DFT results

Q: What does r²SCAN on r²SCAN+rVV10 geometries give for the reaction Al-O + H2S → Al-SH + H-O of one molecule with one Al-O bond in amorphous LaAlO3 network (attack on Al with 4 O ligands, at one bond of length 1.73 Å selected for a low TS, leaving O attached to 2 Al and 1 La at 114° and 138° relative to the bond) (remark: the same calculation in r2SCAN+rVV10 missed its lab check on reaction energies; a learned potential made the glass; other bonds change too; the search is unsure in glasses with a metal; the attacked bond doesn't fully break; includes a lasting rearrangement of the glass)?
A: The overall reaction energy from the free gas molecule and guest-free glass to the product (negative if downhill) is 0.67 eV.

Q: What does RPBE//rev-vdW-DF2 give for the reaction Ru(C6H6)(tmm)* → Ru(cyclo[CCHCHCHCHCH])(tmm)* + H* on Ru(0001) precovered with 10.1 H per nm² (1.59 nm² cell, tmm: trimethylenemethane) (remark: the barrier may be too high, as the path starts above the reactants' lowest state; the search may have missed a lower arrangement of the layer; the reactant is unbound in this method, so this means little)?
A: The forward barrier E_a,fwd, referenced to the adsorbed reactant is 0.50 eV.

Task: estimate the r²SCAN ΔSCF result for Ga on In's site next to Si on In's site in bixbyite In2O3 (space group Ia-3) (charge +1, on the In site with 6 O at 2.13 to 2.23 Å, atom: Ga with 5 O at 1.91 to 2.18 Å, part of the defect) (remark: such values missed their lab check, which had only other elements).
Answer: Ga 2p core-level shift with respect to Ga_In in the 0 charge state 0.27 eV, Ga 2p BE shift due to initial-state effects, relative to the Ga-on-In defect at q = 0 0.27 eV and final-state component of the Ga 2p CLS (vs. Ga_In with q = 0) 0.00 eV

Q: What does HSE06 give for V_Y-mediated La_Y diffusion in bixbyite yttrium oxide (path: the lowest for long-range travel, charge -3) (remark: a rival form or path lies close; not checked against measurements)?
A: The lowest principal value of the elastic dipole difference, saddle point minus orientation-averaged ground state (positive = expansive) is -11.5 eV, the middle principal value of the elastic dipole difference between the transition state and the orientational average of the ground state, positive for expansion is -1.0 eV and the largest eigenvalue of ΔP_ij = P_ij(saddle) − ⟨P_ij(ground state)⟩ averaged over orientations (positive for lattice expansion) is 11.6 eV.

Q: What does r²SCAN+rVV10 give for an N atom (bonded to H and 2 C, and to Si of the surface) of intact adsorbed HNMe2 on bare β-Si3N4 (10-10) surface (at a coverage of 0.76/nm²) (remark: a bond of the surface opens)?
A: The length of the N–H bond is 1.02 Å, the minimum bond distance r_min(N–C) is 1.49 Å, the largest bonded N–C distance is 1.50 Å, the adsorbate–substrate bond distance d(N–Si) is 1.88 Å and the height relative to the topmost heavy atom of the surface before adsorption is 2.1 Å.

Task: estimate the r²SCAN ΔSCF on r²SCAN+rVV10 geometries result for an F atom (in F2Ge; bonded to Ge; one of 2 alike) of the adsorbed product of the step O-H* + O-GeF3* → (O)2GeF2* + HF (earlier: GeF4 binds at O-H and loses F as HF) on a-SiO2 (4.1 OH/nm²) (at a coverage of 0.69/nm²) (remark: not checked against measurements; one small patch, and a learned potential made the glass; the surface is metastable, as it has a lower form; the product may have lower forms).
Answer: ΔBE(F 1s) vs. F bonded to Ge in GeF4(g) -1.09 eV, F 1s binding-energy shift excluding final-state relaxation, relative to F bound to Ge in gaseous GeF4 -0.21 eV and screening contribution to the F 1s binding energy shift with respect to F bound to Ge in gaseous GeF4 -0.88 eV

Q: What does r²SCAN give for silicon at the aluminum position in sapphire (alumina) (total spin moment of 1 μB in the 0 charge state and 0 μB in the -1 charge state, with a metastable structure in the -1 charge state) (remark: one charge is never the lowest (negative U); such energies were too low in their lab check)?
A: The vertical defect-to-conduction-band transition energy, initial charge -1 is 2.72 eV and the vertical luminescence energy for valence-band hole capture, initial defect charge -1 is 4.43 eV.

Q: What does ωB97M-V//ωB97X-D3(BJ) give for the gas-phase dissociation Co(CO)2(NO)(NMe3)⁺ → Co(CO)2(NMe3) + NO⁺ (remark: not checked against measurements; far from the other functionals; spin-contaminated)?
A: The D(0 K) is 4.65 eV.

Q: What does LAK on r²SCAN geometries give for an In atom (bonded to 5 O at 2.04 to 2.18 Å) in amorphous In-Zn oxide (In:Zn = 2:1) (defect-free, quenched sample 5) (remark: such values missed their lab check, which had only other elements; a learned potential made the glass; the sign means little, as η is near 1)?
A: The indium-115 quadrupolar coupling C_Q is 182 MHz.

Q: What does PBEsol on HSE06 geometries give for selenium at the nitrogen position in wurtzite aluminum nitride (charge 0, spin 1/2, about Cs symmetry, nucleus: Al with 4 N at 1.88 to 1.92 Å, 3.27 Å from the atom with the most spin) (remark: the isotropic part lacks core polarization)?
A: The isotropic component of the aluminum-27 hyperfine interaction is 57.8 MHz and the ²⁷Al anisotropic hyperfine constant b (A∥ = a + 2b) is 0.98 MHz.

Task: estimate the r²SCAN+rVV10 result for one NH3 molecule in amorphous SiO_x (x = 1.5) in a supercell of composition Si44O66 (lowest-energy solute site in one amorphous cell, centred 2.47 Å from the nearest atom of the solute-free host, minimum solute–host separation r(N–Si) = 2.18 Å) (remark: not checked against measurements; the glass is a bond-switching model).
Answer: gas insertion energy E_ins (w.r.t. the free gas, negative for binding) -0.69 eV and ZPE correction to E_sol 0.13 eV

Task: estimate the rev-vdW-DF2 result for the reaction 8/3 CoAl(s) + Co(tmeda)Cl2(g) → 2/3 AlCl3(s) + 2 AlN(s) + 11/3 Co(s) + 2 C(s) + 4 CH4(g) (tmeda: tetramethylethylenediamine) (remark: this method missed its lab check, putting depositions too far uphill).
Answer: ΔE_rxn (electronic) -7.32 eV, Gibbs reaction energy at 200 °C, all gases at 1 bar each -9.41 eV, Gibbs reaction energy at 300 °C, all gases at 1 bar each -9.76 eV and Gibbs reaction energy at 400 °C, all gases at 1 bar each -10.10 eV

Q: What does r²SCAN with semicore states give for an In atom (bonded to 6 O at 2.07 to 2.27 Å) in a-InGaZnO (In:Ga:Zn = 4:1:1) (non-defective cell, melt-quench realization 7) (remark: such values missed their lab check, which had only other elements; a learned potential made the glass)?
A: The indium-115 quadrupolar coupling C_Q is -230 MHz.

Task: estimate the RPBE//rev-vdW-DF2 result for the reaction Al(CH3)2Cl* → Al(CH3)2* + Cl* on Al-terminated Al3Ta(110) precovered with 17.2 Al per nm² (1.4 nm² cell) (remark: the clean surface was searched harder than the layer; the clean surface's value is doubtful).
Answer: change in transition-state energy from the clean surface, with both energies relative to the gas 0.19 eV

Task: estimate the r²SCAN+rVV10//rev-vdW-DF2 result for the splitting of surface-bound SiH3N(CH3)2 into adsorbed SiH2N(CH3)2 and one hydrogen adatom on the silicon-terminated (110) face of Mo3Si precovered with 17.7 molybdenum atoms per square nanometer (lateral cell area: 1.35 nm²) (remark: the same calculation in rev-vdW-DF2 missed its lab check on clean surfaces' barriers; it may split as it lands; the saddle is mainly another motion than the bond's breaking).
Answer: forward barrier E_a,fwd, referenced to the adsorbed reactant 0.36 eV

Q: What does HSE06 on r²SCAN geometries give for a Ga atom (bonded to 4 O; 2.93 Å from the defect) at an O vacancy holding two H (charge +2; as one H on metal and a hydroxyl; the missing O was bonded to 2 In and 1 Ga; nearest metals Ga at 1.8 Å, In at 2.1 Å, In at 2.5 Å, Ga at 2.9 Å and Zn at 3.1 Å) in a-InGaZnO (In:Ga:Zn = 2:3:1) (remark: such values missed their lab check; a learned potential made the glass)?
A: The ⁷¹Ga quadrupolar coupling constant C_Q is 8.8 MHz.